BeZn3S4 [P3m1], -1% biaxial strain in the (11-20) plane by PBE0@PBE → calculated smallest direct gap 4.625 eV
C2SiZr [No. 160] by AM05 → volume 13.1 Å³/atom